DFT results

At the EAM (force field) level, the (010) surface of FeCo intermetallic (Cmmm, No. 65) (4.0 Å film) shows a γ$_{surf}$ of 1.80 J m⁻².